DFT results

crystal, case, method, remark, result
amorphous Ga-Zn oxide (Ga:Zn = 1:5), "O atom (neighbours Zn at 1.86 Å (which has 4 O), Zn at 1.87 Å (3 O), Zn at 1.95 Å (4 O); 2.81 Å from the defect) at an O vacancy holding two H (charge 0; as two H on metals; the missing O was bonded to 4 Zn; nearest metals Zn at 1.7 Å, Zn at 1.8 Å, Zn at 2.8 Å, Zn at 2.9 Å and Zn at 3.7 Å)", r2SCAN ΔSCF, not checked against measurements; a learned potential made the glass, core-level O 1s binding-energy shift (relative to its element's mean in the defect-free film) -0.48 eV
"hydroxylated monoclinic ZrO2(-111), with 4.5 bridging OH per nm²", "reaction HfCp(OMe)3 → Hf(C5H5)(OMe)2* + OMe* (with one of the surface's OH pulled off it and onto the Hf; HfCp(OMe)3 = (cyclopentadienyl)trimethoxohafnium), 1.33 nm² cell", optB88-vdW//r2SCAN+rVV10, r2SCAN+rVV10 missed its lab check on barriers; includes a rearrangement of the surface, activation barrier (from the adsorbed state) 1.14 eV
elementary step NH* + O* → OH* + N* on CoSi2(111) with Si termination, -, harmonic transition-state theory on optB88-vdW//rev-vdW-DF2, the same calculation in rev-vdW-DF2 missed its lab check on barriers, "log10 of the forward rate constant in s⁻¹ (200 °C, per site at unit coverages) 8.1; log10 of the forward rate constant in s⁻¹ (300 °C, per site at unit coverages) 8.9; log10 of the forward rate constant in s⁻¹ (400 °C, per site at unit coverages) 9.6"
C54 TiSi2(001) / C11b WSi2(110) junction, "listed from the bottom up, strained by up to 2.7%, close-packed rows parallel, with a the shortest axis and c the longest", r²SCAN, this method missed its lab check; an idealized interface, work of adhesion (between the lower TiSi2 and the upper WSi2) 4.29 J/m²
surface reaction Al(CH3CH(CH2)CH3)Br(ads) → AlBr(ads) + CH3CH(CH2)CH3(ads) on Al3Sc(111) with Al/Sc termination, -, RPBE//rev-vdW-DF2, -, activation barrier from the adsorbed reactant 1.16 eV
TiCpCl adsorbed on Si-terminated C54-TiSi2(111), -, r2SCAN+rVV10//rev-vdW-DF2, the same calculation in rev-vdW-DF2 missed its lab check, "formation energy (against Ti(s), CH4(g), HCl(g) and H2(g)) 2.77 eV"
MnCl2(10-14), "reaction Mn* + NH3(g) → Mn(NH3)* at a top Mn atom (originally bonded to 5 Cl), 1.58 nm² cell", RPBE//r2SCAN+rVV10, not checked against measurements, reaction energy of the ligand's uptake -0.62 eV
dissociation of adsorbed MoO2NBr into adsorbed MoO2N and Br on Mo/N-terminated β-Mo2N(001), -, harmonic transition-state theory on RPBE//rev-vdW-DF2, -, "log10 of the forward rate constant in s⁻¹ (200 °C) 12.2; log10 of the forward rate constant in s⁻¹ (300 °C) 12.3; log10 of the forward rate constant in s⁻¹ (400 °C) 12.3; log10 of the backward rate constant in s⁻¹ (300 °C, per site at unit coverages) 9.6"